Computed values

Within r²SCAN+rVV10, FeAs2O (space group Pmc2_1) is found to have an electron mass within layers of 0.46 m_e, an electron density of states mass of 0.50 m_e, an effective density of conduction states at 300 K of 8.9e+18 per cm³, a distance to the next conduction band of its spin of 0.28 eV, a hole mass of 3.6 m_e and a hole mass within layers of 4.3 m_e.